{"formula": "NiClBr", "sg": "R3m", "xc": "LDA", "magnetic moment per atom [μ_B/atom]": 0.67}
{"formula": "Ba2ZrRuO6", "sg": "P4/mmm, no. 123", "xc": "PBEsol", "remark": "doubtful", "magnetic moment per atom [μ_B/atom]": 0.20}
{"formula": "CoNiAl", "sg": "P3m1, no. 156", "xc": "PBEsol", "magnetic moment per atom [μ_B/atom]": 0.40}
{"formula": "Co", "sg": "Fm-3m", "case": "(111) surface, 16.0 Å film", "xc": "LDA (VWN)", "magnetic moment per atom [μ_B/atom]": 1.60}
{"formula": "D019 MoCo3(0001) surface", "case": "4.1 Å thin film", "xc": "r2SCAN", "remark": "doubtful", "magnetic moment per atom [μ_B/atom]": 0.72}
{"formula": "Co3Si2(11-20) surface", "sg": "P-6m2, no. 187", "case": "5.6 Å thin film", "xc": "r²SCAN+rVV10", "magnetic moment per atom [μ_B/atom]": 0.58}
{"formula": "NaSmS2", "sg": "R-3m", "xc": "LDA", "magnetic moment per atom [μ_B/atom]": 1.25}
{"formula": "NaFeF3", "sg": "Cmcm, no. 63", "xc": "r²SCAN+rVV10", "magnetic moment per atom [μ_B/atom]": 0.80}